When AgHg2BSe3S (space group Pmn21) is calculated with PBEsol+D3(BJ) (remark: doubtful: it includes the strain energy of another functional's geometry), the enthalpy of mixing ΔH_mix from the Pmn21 end members AgHg2BS4 and AgHg2BSe4 is -7.106 meV per atom.
When orthorhombic AgHg2BSe2S2 (space group Pmn2_1, no. 31) is calculated with BEEF-vdW, the enthalpy of mixing ΔH_mix from the Pmn21 end members AgHg2BS4 and AgHg2BSe4 is -6.855 meV per atom.